Computed values

Task: estimate the SevenNet-0 (machine-learned potential) result for orthorhombic Sn4S2SeTe [Pmmm, no. 47].
Answer: atomic volume 28 Å³ per atom

Task: estimate the PET-OMat-S (machine-learned potential) result for ZrNbRu2Si2 [Pm] (+1% biaxial strain in the (010) plane).
Answer: strain energy 2.708 meV per atom and direction-averaged in-plane stress σip (positive for tension) 2.494 GPa

Q: What does DFT-PBEsol give for orthorhombic Re3B [Cmcm, no. 63] (pressurized to 20 GPa)?
A: The electronic DOS in a window of about ±0.2 eV centered on the Fermi energy is 0.521 states/eV per atom.

Task: estimate the DFT-PBE result for rhombohedral TaHf2V2N5 [R3m, no. 160] (pressurized to 4 GPa).
Answer: unit-cell parameter a 3.090 Å, cell length c 37.10 Å, ρ_calc 11.53 g/cm3, mean nearest-neighbour (NN) spacing 2.152 Å and average Hf-site bond length (6 nearest neighbors) 2.225 Å